Calculated properties

formula, case, theory, "q(Cd) from Bader partitioning, first atomic layer [e]", "q_Bader(Cd), second atomic layer [e]", "net atomic charge of Cd from Bader analysis, third layer [e]", Cd Bader charge (4th atomic layer) [e], Bader charge of Cd in the sixth atomic layer [e]
GaP(110) clean surface, "neutral Cd atom on Ga's site, in-plane supercell area 1.25 nm²", r2SCAN+rVV10, 0.59, 0.57, 0.58, 0.59, 0.58